Calculated properties

- Mn₃Sn₂ [Pnma, no. 62]: HSE06 (remark: doubtful) volume 20.8 Å³/atom
- Cd₂Sn₂Sb₃P [C2, no. 5]: PBEsol volume 31.7 Å³/atom